With HISS, we obtain for the (112̄0) face of In₂Ga₂P₃As (P3m1) (8.0 Å slab) a calculated minimum vertical band gap of 2.536 eV.
Calculations on the (100) surface of Na2TlPS4 (I-42m) (10.6 Å film) with HISS+SOC yield a calculated minimum vertical band gap of 3.398 eV.
With HSE, we obtain for the (010) face of Cu₂SiSe₃ (Cc) (5.8 Å slab) a calculated minimum vertical band gap of 0.950 eV.
With HSE, we obtain for the (110) face of YSc₂InN₄ (Imma) (11.5 Å slab) a calculated minimum vertical band gap of 2.278 eV.
Calculations on a 2D sheet of GeC (P2/m) (layer count 3) with HISS yield a calculated minimum vertical band gap of 1.628 eV.
Calculations on the (100) face of BaAgBi (P4/nmm) (7.5 Å slab) with r²SCAN yield a calculated minimum vertical band gap of 0.409 eV.
With HSE06+D3(BJ), we obtain for a sheet of NbTeI3 (P2/c) (2 layers) a calculated minimum vertical band gap of 1.405 eV.
Calculations on the (001) surface of BaTiO3 (C2/m) (18.1 Å film) with HSE yield a calculated minimum vertical band gap of 4.878 eV. In experiments on bulk BaTiO3 (P4mm), the smallest direct gap is 3.05 eV (298 K, optical absorption).